PBEsol on rescaled r2SCAN geometries (VASP) gives H interstitial at the (111) ISF in GaP (space group F-43m) (charge +1) (remark: not checked against measurements; uncertain by about 0.005 eV from the potential step across the fault) a minimum segregation energy over sites in the planar fault, for the side of the polar fault on which the defect has the lower energy, negative if bound to the fault of -0.056 eV.

PBEsol on rescaled r2SCAN geometries (VASP) gives titanium at a substitutional gallium site at the extrinsic stacking fault on the (111) plane in GaAs (space group F-43m) (charge +1) (remark: not checked against measurements; uncertain by about 0.005 eV from the potential step across the fault) a dopant segregation energy at the site closest to the fault plane, taken from the side of the polar fault with the lower dopant energy, negative values meaning segregation is favored of -0.061 eV and a dopant segregation energy at the most favorable site near the fault, taken from the side of the polar fault with the lower dopant energy, negative values meaning segregation is favored of -0.081 eV.

rev-vdW-DF2 predicts that tantalum substituting for a single nickel atom 0.7 Å beneath the nickel-terminated (100) surface of delta-Ni2Si (axes b < a < c) (remark: this method missed its lab check on pure metals; a host atom moved far off its site; reference state: a whole plane shifted sideways, so it may depend on the slab's size) has a solute segregation energy (zero at the corresponding site 3.8 Å deep, negative where this site is more stable) of 0.08 eV.

DFT-r2SCAN predicts that titanium replacing boron at the intrinsic stacking fault on the (111) plane in BN (space group F-43m) (charge +1) (remark: not checked against measurements) has a dopant segregation energy at the site closest to the fault plane, taken from the side of the polar fault with the lower dopant energy, negative values meaning segregation is favored of -0.468 eV.

RPBE on r2SCAN geometries predicts that Al-site Fe at the energy barrier top for 1/6[11-2] shear on (111) in Al (space group Fm-3m) (remark: not checked against measurements; the reference site may not be converged) has a segregation energy at the site closest to the fault plane (negative = bound) of 0.120 eV and a ΔE_seg (most favorable site near the fault, negative = segregation favored) of -0.033 eV.

PBEsol on rescaled r2SCAN geometries (VASP) predicts that tin replacing carbon at the intrinsic stacking fault on the (111) plane in C (space group Fd-3m) (charge 0) (remark: not checked against measurements) has a segregation energy at the site closest to the fault plane (negative = bound) of -0.823 eV.

HSE06 on r2SCAN geometries gives Be replacing Zn at the I1 fault, (0001) plane, in ZnO (space group P63mc) (charge 0) (remark: not checked against measurements) a segregation energy at the site closest to the fault plane (negative = bound) of 0.025 eV and a ΔE_seg (most favorable site near the fault, negative = segregation favored) of 0.000 eV.

DFT-r2SCAN gives Ru-site Al at the energy barrier top for 1/3[-12-10] shear on (10-10) in Ru (space group P63/mmc) (remark: not checked against measurements) a segregation energy at the site closest to the fault plane (negative = bound) of -0.344 eV and a ΔE_seg (most favorable site near the fault, negative = segregation favored) of -0.591 eV.

PBEsol on r2SCAN geometries predicts that Ag-site Cr at the energy barrier top for 1/6[11-2] shear on (111) in Ag (space group Fm-3m) (remark: not checked against measurements) has a segregation energy at the site closest to the fault plane (negative = bound) of 0.023 eV and a ΔE_seg (most favorable site near the fault, negative = segregation favored) of 0.002 eV.

r2SCAN (VASP) gives Cr interstitial at the (111) ISF in Ge (space group Fd-3m) (charge +1) (remark: not checked against measurements) a segregation energy at the lowest-energy site in the fault (negative = bound) of -0.086 eV.

PBEsol on r2SCAN geometries gives Sc substituting for Al at the I2 intrinsic stacking fault on (0001) in AlN (space group P63mc) (charge 0) (remark: not checked against measurements) a segregation energy at the site closest to the fault plane (negative = bound) of 0.067 eV and a ΔE_seg (most favorable site near the fault, negative = segregation favored) of -0.017 eV.

PBEsol on r2SCAN geometries gives Cr on Cu's site at the intrinsic stacking fault on (111) in Cu (space group Fm-3m) (remark: not checked against measurements) a segregation energy at the site closest to the fault plane (negative = bound) of 0.001 eV.

RPBE on r2SCAN geometries gives Si substituting for Zr at the I2 intrinsic stacking fault on (0001) in Zr (space group P63/mmc) (remark: not checked against measurements) a segregation energy at the site closest to the fault plane (negative = bound) of -0.342 eV.

DFT-r2SCAN gives Ir-site Au at the energy barrier top for 1/6[11-2] shear on (111) in Ir (space group Fm-3m) (remark: not checked against measurements) a segregation energy at the site closest to the fault plane (negative = bound) of -0.334 eV and a change in fault energy per 1% of sites, estimated for a dilute random solid solution of -11.2 mJ/m².

PBEsol on r2SCAN geometries gives calcium on a niobium site at a coherent twin boundary (CTB) on (112) in Nb (space group Im-3m) (after sliding sideways from the ideal structure) (remark: not checked against measurements; the reference site may not be converged) a segregation energy at the site closest to the fault plane (negative = bound) of -0.243 eV.

DFT-r2SCAN gives tantalum replacing gold at the intrinsic stacking fault on the (111) plane in Au (space group Fm-3m) (remark: not checked against measurements) a segregation energy at the site closest to the fault plane (negative = bound) of 0.085 eV and a ΔE_seg (most favorable site near the fault, negative = segregation favored) of 0.013 eV.

HSE06 on r2SCAN geometries predicts that yttrium on an indium site at a coherent twin boundary (CTB) on (111) in InAs (space group F-43m) (a rotation twin, charge 0) (remark: not checked against measurements) has a segregation energy at the site closest to the fault plane (negative = bound) of -0.052 eV.

r2SCAN (VASP) gives vanadium replacing silicon at the intrinsic stacking fault on the (111) plane in SiC (space group F-43m) (charge +1) (remark: not checked against measurements; uncertain by about 0.01 eV from the potential step across the fault) a dopant segregation energy at the site closest to the fault plane, taken from the side of the polar fault with the lower dopant energy, negative values meaning segregation is favored of 0.131 eV and a dopant segregation energy at the most favorable site near the fault, taken from the side of the polar fault with the lower dopant energy, negative values meaning segregation is favored of 0.031 eV.

PBEsol on r2SCAN geometries predicts that Co on Cd's site at the I2 stacking fault on (0001) in CdS (space group P63mc) (charge 0) (remark: not checked against measurements) has a segregation energy at the site closest to the fault plane (negative = bound) of -0.025 eV.

PBEsol on rescaled r2SCAN geometries (VASP) gives bismuth replacing silicon at the intrinsic stacking fault on the (111) plane in Si (space group Fd-3m) (charge +1) (remark: not checked against measurements) a segregation energy at the site closest to the fault plane (negative = bound) of -0.057 eV.

DFT-r2SCAN predicts that substitutional Co on the Sc site at a superlattice intrinsic stacking fault on the (111) plane in ScAl3 (space group Pm-3m) (with a shift of 1/3[-1-12]) (remark: not checked against measurements; the reference site may not be converged; the guest's magnetic state differs between sites; a lower structure may be missing) has a segregation energy at the site closest to the fault plane (negative = bound) of -0.455 eV and a change in fault energy per 1% of sites, estimated for a dilute random solid solution of -7.9 mJ/m².

DFT-r2SCAN gives carbon on the nitrogen site at the (10-10) inversion domain boundary (IDB*) in InN (space group P63mc) (charge -1) (remark: not checked against measurements) a segregation energy at the site closest to the fault plane (negative = bound) of 0.147 eV and a ΔE_seg (most favorable site near the fault, negative = segregation favored) of -0.039 eV.

RPBE on rescaled rev-vdW-DF2 geometries predicts that N in place of one Ir atom 0.6 Å below the Si-terminated IrSi(011) surface (axes b < a < c, N relaxes off the site) (remark: the same calculation in rev-vdW-DF2 missed its lab check on pure metals; reference state: a whole plane shifted sideways, so it may depend on the slab's size) has a solute segregation energy (zero at the corresponding site 3.5 Å deep, negative where this site is more stable) of -0.16 eV.

HSE06 on r2SCAN geometries gives Sn replacing Ga at the I1 fault, (0001) plane, in GaN (space group P63mc) (charge +1) (remark: not checked against measurements) a dopant segregation energy at the site closest to the fault plane, taken from the side of the polar fault with the lower dopant energy, negative values meaning segregation is favored of 0.008 eV and a dopant segregation energy at the most favorable site near the fault, taken from the side of the polar fault with the lower dopant energy, negative values meaning segregation is favored of -0.004 eV.